{"formula": "Si-I", "case": "Hᵢ-Au_{Si} associate, charge +1, spin 1/2, about C1 symmetry, nucleus: Si with 4 Si at 2.35 to 2.36 Å, 3.78 Å from the atom with the most spin", "xc": "r²SCAN on HSE06 geometries", "remark": "the isotropic part lacks core polarization", "isotropic ²⁹Si hyperfine coupling a [MHz]": -17.8, "axial ²⁹Si hyperfine coupling b (A∥ = a + 2b) [MHz]": -4.28}
{"formula": "4H-SiC", "case": "P_{Si}-O_{C} associate, 4H polytype, charge +2, spin 1/2, on the hexagonal site of C and the quasi-cubic site of Si, about Cs symmetry, nucleus: Si with 4 C at 1.87 to 1.92 Å, 3.09 Å from the atom with the most spin, mean of 2 alike", "xc": "hybrid DFT (HSE06)", "remark": "the isotropic part lacks core polarization", "isotropic ²⁹Si hyperfine coupling a [MHz]": -11.7, "axial ²⁹Si hyperfine coupling b (A∥ = a + 2b) [MHz]": -1.05}